We ran rSCAN on trigonal Al₃PAs₂ (space group P3m1, #156) and found that its volume is 22.0 Å3/atom.
Experimentally, NiF2 (P42/mnm) has a Debye temperature of 461.9 K (rutile, 300 K, from elastic constants, from Hill average sound velocities at room temperature, ultrasonic pulse). When rutile NiF₂ (space group P4₂/mnm, #136) is calculated with PBEsol (remark: doubtful), the Debye temperature (elastic) is 357.0 K.